Calculated properties

GeMn₂Ru₄Si (P4/mmm) by MS0 => DOS within ~0.2 eV of EF 0.519 states/eV per atom, spin polarization near EF 95.27 %, maximum local spin moment 3.281 μB
copper telluride Cu₂Te₃ (R3̄m) by DFT (LDA) => DOS within ~0.2 eV of EF 0.562 states/eV per atom
orthorhombic MnCoSi (Pnma), +3% biaxial strain in the (001) plane, other dimensions held by MS1 => DOS within ~0.4 eV of EF 0.359 states/eV per atom, spin polarization near EF -20.59 %, maximum local spin moment 3.344 μB; vs lab value: unstrained MnCoSi (TiNiSi type, Pnma): ordered moment 3 μB (for Mn, approximate)
iron gallium nitride Fe₃GaN (Cmcm), under biaxial strain of +1% in the (001) plane by DFT-r2SCAN => d_max from Ga to its first coordination shell 2.850 Å, strain component in the direction normal to (001) -0.551 %
CrRh₂Ni₉ intermetallic (P4/mmm) by DFT-r2SCAN (remark: doubtful) => mean atomic volume 11.4 Å3/atom
indium aluminum phosphide In₂Al₃P₅ (R3m), +1.5% (101̄0) biaxial strain, out-of-plane dimension fixed by DFT-PBEsol => calculated electronic band gap 0.99 eV
MgCu5S5Se (P3m1), -1.5% biaxial strain in the (0001) plane by DFT-r2SCAN => strain component in the direction normal to (0001) 1.631 %
iron cadmium boride Fe₃Cd₂B₂ (Cmmm) by DFT-r2SCAN => DOS within ~0.2 eV of EF 0.525 states/eV per atom, spin polarization near EF -35.73 %, maximum local spin moment 2.986 μB
niobium cobalt silicide NbCo₃Si₅ (I4̄m2) by DFT-PBEsol => DOS within ~0.2 eV of EF 0.325 states/eV per atom, G_VRH 85.51 GPa, Young's modulus (Voigt–Reuss–Hill average) 223.5 GPa, stiffness matrix element C11 319.7 GPa, stiffness matrix element C12 116.7 GPa, stiffness matrix element C13 143.9 GPa
CsCuCoS2 (I-4m2) by DFT-HSE06 => net magnetization 0.60 μB/atom
Zn₅Ir₆Al intermetallic (Immm), -1% uniaxial deformation along [100] by vdW-DF => DOS within ~0.4 eV of EF 0.691 states/eV per atom
Mg14Si5O24 (Pbam), +2% biaxial strain in the (001) plane, other dimensions held by DFT-HSE06 => calculated electronic band gap 6.37 eV
gallium aluminum phosphide GaAl₃P₄ (Pmm2), under biaxial strain of +1.5% in the (100) plane by DD-RSH-CAM => calculated min. direct gap 2.268 eV
O₄SiZn₂-V (Imma) by DFT (LDA) => calculated min. direct gap 2.686 eV; vs lab value: O4SiZn2 (willemite, R-3): band gap 5.4 eV
H4PbNCl3 (R3) by rev-vdW-DF2 => stiffness matrix element C33 37.60 GPa, stiffness matrix element C44 9.20 GPa, polycrystalline Poisson's ratio ν (Hill average) 0.401, longitudinal acoustic velocity (polycrystalline average) 3.323 km/s, speed of sound (shear waves, polycrystal) 1.354 km/s, θD from elastic constants 169.9 K
HfRh5 (Cmmm) by MACE-MPA-0 (machine-learned potential) => ΔEf -0.47 eV/atom
BaMn₂Al₂ intermetallic (I4/mmm) by DFT-HSE06 => calculated electronic band gap 0.00 eV
WNi₂ intermetallic (I4/mmm) by DFT-PBEsol (remark: without LO-TO splitting) => highest-frequency Γ mode without LO–TO splitting 262 cm^-1
GeO₄Zr (I4̄m2) by mBJ (remark: doubtful) => electron effective mass m* 1.25 m_e
rubidium uranium bromide Rb₂UBr₆ (Fm3̄m), under biaxial strain of +1.5% in the (001) plane by DFT-PBEsol (remark: doubtful) => calculated electronic band gap 0.00 eV
SiF4 (C2/c), +1% biaxial strain in the (001) plane by DD-r2SCANH => calculated electronic band gap 15.48 eV
Ag5Au3 (Amm2) by DFT-r2SCAN => mean atomic volume 17.4 Å3/atom
AlB2-type B₂Cr, under biaxial strain of +1% in the (0001) plane by vdW-DF2 (remark: doubtful) => strain-induced change in total energy 2.851 meV per atom, average in-plane stress (tensile positive) 5.656 GPa
Fe₄Ni₂GaPb intermetallic (P4̄m2) by DFT-PBEsol => mean atomic volume 12.5 Å3/atom